Simulation summary

Hf2CuAs3 (P-4m2) by r2SCAN → formation energy -0.73 eV per atom
TiPd2Pt5 (Pbam) by r2SCAN → calculated electronic band gap 0.00 eV